- LaScPtSi2 in I-4m2: PET-MAD-S 1.6 (machine-learned potential) G_VRH 48.21 GPa, modulus of elasticity (Hill average) 123.7 GPa, elastic constant C11 155.3 GPa, elastic constant C12 69.97 GPa, elastic constant C13 62.04 GPa, elastic constant C33 155.0 GPa
- Sr2CdO2Br2 in C2/m: r2SCAN meta-GGA lowest zone-centre optic mode frequency (negative when imaginary) 61.43 cm⁻¹, mean high-frequency relative permittivity 3.567, directionally averaged long-wavelength refractive index 1.889